[PBEsol on HSE06 geometries] GaN (gallium(III) nitride), substitutional Fe impurity at the Ga site next to a substitutional Mg impurity at the Ga site, charge 0, spin 2, about Cs symmetry, nucleus: Ga with 4 N at 1.94 to 1.97 Å, 3.2 Å from the atom with the most spin, mean of 2 alike: ⁶⁹Ga quadrupole coupling constant = 8.25 MHz, ∫(ρ↑ − ρ↓) dV over the atom's Voronoi cell = 0.012 electrons
[r²SCAN on HSE06 geometries] β-gallium(III) oxide, substitutional Hf impurity at the Ga site next to a vacant Ga site, charge 0, spin 1, on the Ga site with 4 O at a mean 1.84 Å and the Ga site with 4 O at a mean 1.84 Å, about C2h symmetry, nucleus: Ga with 4 O at 1.83 to 1.88 Å, 3.28 Å from the atom with the most spin, mean of 4 alike: ⁶⁹Ga quadrupole coupling constant = 14.9 MHz, ∫(ρ↑ − ρ↓) dV over the atom's Voronoi cell = -0.001 electrons